Simulation summary

Q: What does r2SCAN+rVV10 give for a (0 1 0)-oriented surface of Ge5Te4S (Imm2) (Te-terminated, with Ge beneath, from the bulk band edges)?
A: The electron affinity is 4.09 eV.

Task: estimate the r2SCAN meta-GGA result for a (1 0 0)-oriented surface of MgGa2TeO6 (C2/c) (Ga-terminated, with O beneath, from the bulk band edges).
Answer: electron affinity 2.68 eV

Q: What does r2SCAN+rVV10 give for a (0001)-oriented surface of BaSrAg2P2 (P-3m1) (terminated by a half-occupied layer of Ba, with AgP beneath, from the bulk band edges) (remark: The ionisation energy lies outside the usual range, so it may be wrong)?
A: The electron affinity is 1.10 eV.

Q: What does HSE06 hybrid DFT give for a (0 1 1)-oriented surface of DyAgSe2 (P2_12_12_1) (Ag-terminated, with Se beneath, from the bulk band edges) (remark: 4f levels left out)?
A: The electron affinity is 3.76 eV.

Q: What does HSE06 hybrid DFT give for a (1 0 0)-oriented surface of BaSrMgSbP (Cmc2_1) (BaSrMgSbP-terminated, with BaSrMgSbP beneath, from the bulk band edges)?
A: The electron affinity is 2.32 eV.

Task: estimate the r2SCAN meta-GGA result for the (010) surface of CaBiVO5 (Pbca) (ending in O over Ca, from the bulk band edges).
Answer: electron affinity 2.73 eV

Q: What does r2SCAN meta-GGA give for a (11-20)-oriented surface of Bi6WO12 (R-3) (Bi-terminated, with O and BiO beneath, from the bulk band edges)?
A: The electron affinity is 2.06 eV.

Task: estimate the r2SCAN+rVV10 result for a (1 1 1)-oriented surface of Ba2LaInSe4 (P2/m) (Se-terminated, with Ba2LaInSe2 beneath, from the bulk band edges).
Answer: electron affinity 3.09 eV

Q: What does r2SCAN meta-GGA give for a (10-11)-oriented surface of hexagonal tungsten disilicide (P6_222) (Si-terminated, with WSi beneath, from the bulk band edges)?
A: The electron affinity is 4.37 eV.

Q: What does HSE06 hybrid DFT give for a (1 0 -1)-oriented surface of Ca3Si2P4 (P2_1/c) (Si-terminated, with SiP beneath, from the bulk band edges)?
A: The electron affinity is 2.93 eV.

Q: What does r2SCAN meta-GGA give for a (0001)-oriented surface of rhombohedral chromium(III) sulfide (R-3) (terminated by a half-occupied layer of Cr, with 3 S beneath, from the bulk band edges)?
A: The electron affinity is 4.28 eV.

Task: estimate the r2SCAN meta-GGA result for a (2 0 -1)-oriented surface of Cu2In2SeS3 (C2) (Cu-terminated, with Se beneath, from the bulk band edges).
Answer: electron affinity 4.82 eV

Task: estimate the r2SCAN meta-GGA result for a (11-24)-oriented surface of NaBeAs (P6_3/mmc) (NaBeAs-terminated, with NaBeAs beneath, from the bulk band edges).
Answer: electron affinity 2.80 eV

Q: What does r2SCAN meta-GGA give for a (0 0 1)-oriented surface of post-perovskite magnesium metagermanate (terminated by a half-occupied layer of MgO, with O beneath, from the bulk band edges)?
A: The electron affinity is 6.08 eV.

Q: What does HSE06 hybrid DFT give for a (01-12)-oriented surface of natrotantite (Na2Ta4O11) (terminated by Na0.5O (out of NaO), with TaO beneath, from the bulk band edges)?
A: The electron affinity is 3.01 eV.

Q: What does HSE06 hybrid DFT give for the (100) surface of C2H6CdO6 (P21/c) (ending in HO2 over C, from the bulk band edges)?
A: The electron affinity is 1.73 eV.

Task: estimate the r2SCAN+U result for a (1 1 0)-oriented surface of Cr(BF4)2 (C2/c) (F-terminated, with 3 F beneath, from the bulk band edges).
Answer: electron affinity 5.31 eV

Q: What does r2SCAN meta-GGA give for a (1 0 0)-oriented surface of Zr2O(AsO4)2 (C2/m) (ZrO3-terminated, with O beneath, from the bulk band edges)?
A: The electron affinity is 2.43 eV.

Task: estimate the r2SCAN+rVV10 result for a (0 1 0)-oriented surface of gamma-selenium dioxide (O-terminated, with SeO (out of SeO3), 2 O (out of SeO3), Se, O, Se, 2 O and SeO beneath, from the bulk band edges).
Answer: electron affinity 4.62 eV

Q: What does HSE06 hybrid DFT give for a (1 1 0)-oriented surface of CuFe2InSe4 (I-42m) (Se-terminated, with 2 Fe beneath, from the bulk band edges)?
A: The electron affinity is 4.37 eV.

Task: estimate the HSE06 hybrid DFT result for a (10-11)-oriented surface of hexagonal sodium bismuthide (P6_3/mmc) (Na-terminated, with 2 Na beneath, from the bulk band edges).
Answer: electron affinity 2.70 eV

Q: What does HSE06 hybrid DFT give for a (0 0 1)-oriented surface of Cu10Hg3Zn2Sn5S20 (C2) (terminated by a half-occupied layer of Hg, with S, Cu, S, Sn, S, Cu, S, Hg, S, Cu, S, Sn and S beneath, from the bulk band edges)?
A: The electron affinity is 4.66 eV.

Q: What does HSE06 hybrid DFT give for the (0001) surface of Cs3Nb2Cl9 (P63/mmc) (ending in Cs over 3 Cl, from the bulk band edges)?
A: The electron affinity is 3.29 eV.

Q: What does r2SCAN meta-GGA give for a (1 0 0)-oriented surface of LiScSi2O6 clinopyroxene (C2/c) (terminated by a half-occupied layer of O, with O, Si, a half-occupied layer of O and LiSc beneath, from the bulk band edges)?
A: The electron affinity is 2.84 eV.

Task: estimate the HSE06 hybrid DFT result for a (0 0 1)-oriented surface of antimony trisulfide (P-1) (S-terminated, with S and Sb beneath, from the bulk band edges).
Answer: electron affinity 3.49 eV

Q: What does r2SCAN meta-GGA give for a (11-20)-oriented surface of AgBS2 (R3c) (Ag-terminated, with AgS beneath, from the bulk band edges)?
A: The electron affinity is 2.96 eV.

Task: estimate the r2SCAN meta-GGA result for a (0 0 1)-oriented surface of weberite-type La3TaO7 (Cmcm) (terminated by 2 O, with LaTa beneath, from the bulk band edges).
Answer: electron affinity 2.11 eV

Task: estimate the HSE06 hybrid DFT result for the (100) surface of spinel MgIn2O4 (Fd-3m) (ending in half a plane of Mg over In2O4, from the bulk band edges).
Answer: electron affinity 3.45 eV

Q: What does HSE06 hybrid DFT give for a (1 0 0)-oriented surface of La2ZrS5 (Pnma) (S-terminated, with S and 2 La beneath, from the bulk band edges)?
A: The electron affinity is 3.14 eV.

Task: estimate the HSE06 hybrid DFT result for a (0 0 1)-oriented surface of Cu2MgSiSeS3 (Cm) (terminated by a half-occupied layer of Cu, with SeS beneath, from the bulk band edges).
Answer: electron affinity 2.88 eV

Task: estimate the HSE06 hybrid DFT result for the (010) surface of HgCdS2 (Pmn21) (ending in half a plane of HgS over HgS, from the bulk band edges).
Answer: electron affinity 5.07 eV

Task: estimate the r2SCAN+rVV10 result for a (0 0 1)-oriented surface of SrSn2Se3 (Immm) (SnSe-terminated, with SrSe beneath, from the bulk band edges).
Answer: electron affinity 4.52 eV